Simulation summary

Task: estimate the GGA-PBEsol result for a Ba_La center in La2Pd4ZnAl3 (C222) (1 out of 8).
Answer: mean density of states in a window of roughly ±0.4 eV centred on E_F 0.687 states/eV per atom

Task: estimate the LDA result for PbSnSSe (R3m) (remark: doubtful: the gap is so narrow that the bands may be inverted).
Answer: harmonic average of the effective mass of holes over crystal directions 0.282 m₀

Task: estimate the HSE result for SrPd2Al (Pmmn) (remark: doubtful: it includes the strain energy of another functional's geometry).
Answer: formation enthalpy -0.90 eV atom⁻¹

Task: estimate the GGA-PBEsol result for NdRhSi3(100) surface (I4mm) (slab thickness = 4.2 Å).
Answer: magnetic moment per atom 0.70 μB/atom

Q: What does LDA give for a neutral Hf_Ni center in Hf4NiSi (P4/mcc) (24-site supercell)?
A: The mean density of states in a window of roughly ±0.4 eV centred on E_F is 0.947 states/eV per atom.

Task: estimate the GGA-PBEsol result for Rh2In3 (P-3m1).
Answer: mean density of states in a window of roughly ±0.2 eV centred on E_F 0.643 states/eV per atom, G_Hill 48.23 GPa, polycrystalline Young's modulus (Hill) 129.0 GPa, elastic stiffness coefficient c11 197.4 GPa, elastic stiffness coefficient c12 101.1 GPa and elastic stiffness coefficient c13 86.29 GPa

Task: estimate the HSE result for a neutral P_Be center in NaBeP (P63/mmc) (54-atom supercell, elemental reference states) (remark: doubtful: it includes the strain energy of another functional's geometry).
Answer: ΔE_f 2.54 eV

Q: What does HISS give for KZrSe2F(010) surface (P21/m) (slab thickness = 3.8 Å)?
A: The ionization energy is 6.77 eV.